Computed values

With vdW-DF2, we obtain for a neutral O interstitial in La4Zn2In in R-3m (28-atom cell, from the pure elements) (remark: doubtful: it includes the strain energy of another functional's geometry) a defect formation energy of -5.05 eV. With DFT-r2SCAN, we obtain for a neutral O vacancy (site 2 of 5) in Fe2B2O5 in P-1 (36-atom cell, from the pure elements) (remark: doubtful: it includes the strain energy of another functional's geometry) a defect formation energy of 5.28 eV.